[r2SCAN+rVV10] Bi2AgS4 (space group Fd-3m): single-crystal elastic constant C11 = 72.5 GPa, single-crystal elastic constant C12 = 59.6 GPa, single-crystal elastic constant C44 = 19.3 GPa